Simulation summary

We ran PBEsol on HSE06 geometries on Sn_Hf-Sn_Hf in monoclinic hafnium oxide (space group No. 14) (charge +1, spin 1/2, about C1 symmetry, nucleus: Hf with 7 O at 2.03 to 2.21 Å, 2.18 Å from the atom with the most spin) (remark: the isotropic part lacks core polarization) and found that its A_iso(¹⁷⁷Hf) is -10.5 MHz and its ¹⁷⁷Hf anisotropic hyperfine parameter b (A∥ = a + 2b) is -0.31 MHz.